formula  symmetry  case  theory  remark  result
MgBr<sub>2</sub>  -  free-standing 2D crystal  DFT (LDA)  -  ionization potential 7.44 eV
MoWSSe<sub>3</sub>  #156  V<sub>Se</sub><sup>×</sup> center (site 2 of 3), periodic cell with 24 atoms  PBE0  -  calculated largest energy gap near the Fermi level 1.842 eV; calculated energy separation between the highest filled and lowest empty states 1.842 eV
(11-20) Al<sub>2</sub>CuAg surface  #160  5.8 Å thin film  DFT-PBE  -  electronic DOS in a window of about ±0.2 eV centered on the Fermi energy 0.385 states/eV per atom
PtSnS<sub>4</sub>  #164  In<sub>Pt</sub> center, 11.1% In-doped, under +2% (0001) epitaxial strain  DFT-PBE  -  calculated largest energy gap near the Fermi level 0.327 eV; calculated energy separation between the highest filled and lowest empty states 0.000 eV
Cd4HfSnO8  P2/m  -  DFT-r2SCAN  -  calculated VBM–CBM gap 1.34 eV
Sr2HfZrO6  P21/c  -  DFT-PBE  -  lattice parameter a 8.243 angstrom; b-axis length 5.816 angstrom; c lattice constant 5.860 angstrom; ρ 6.394 g/cc; average nearest-neighbor distance 2.191 angstrom; lattice angle β of the conventional cell 90.00 °
ZrTi4N5  C2/m  Sn substituting for Ti (site 2 of 2), 1 in 12  r2SCAN+rVV10  doubtful: it includes the strain energy of another functional's geometry  energy of substitution 6.50 eV
(001) Pt<sub>2</sub>Mo surface  #71  4.1 Å thin film  MEAM (force field)  -  specific surface energy 2.89 J/m²